compound; symmetry; case; method; remark; substitution energy [eV]
monoclinic SrTiVO5; C2/c; rubidium at the strontium position (Rb_Sr), 1 in 4; GGA-PBEsol; -; 2.3
cubic CrN; -; arsenic at the chromium position (AsCr), 1 in 16; MACE-MPA-0 (machine-learned potential); not the ground state; 3.4
beta-Sr2SiO4; -; rhodium at the strontium position (RhSr) (17-fold site), 1 in 8; r2SCAN meta-GGA; -; 8.0
tetragonal BaNb4O6; P4/mmm; silver at the niobium position (AgNb) (5-fold site), 1 in 16; HSE06 hybrid DFT; -; 4.2